DFT results

crystal & symmetry & method & lowest zone-center optical phonon frequency (negative if imaginary) [1/cm] \\
\hline
D019 Ti3Sn & P63/mmc & GAM & 102.6 \\